Simulation summary

r2SCAN+rVV10 gives PtCoSe4 (space group C2/m, No. 12) a mean spacing of the layers of 5.029 Å.